DFT results

Formula & Space group & System & Functional & Remark & Result \\
\hline
CsCl-type RhIn & - & +1.6% (110) biaxial strain & HISS & without LO-TO splitting & highest zone-center phonon frequency 189 cm⁻¹ \\
Mg$_2$Pb$_3$S$_5$ & R$\bar{3}$m, rhombohedral & under uniaxial strain of +2% in the [1$\bar{1}$00] direction & GGA-PBEsol & - & lowest optical phonon at the zone centre (negative if imaginary) 38.24 cm⁻¹ \\
Pd2Tl3 & P-3m1 & -0.8% biaxial strain in the (10-10) plane & r²SCAN & without LO-TO splitting & highest zone-center phonon frequency 150 cm⁻¹ \\
wurtzite-derived Mg$_2$PN$_3$ & - & uniaxial strain ∥ [001]: +1%, transverse dimensions constant & BLYP & - & energy relative to the unstrained cell 0.605 meV/atom; uniaxial stress, positive in tension 1.939 GPa \\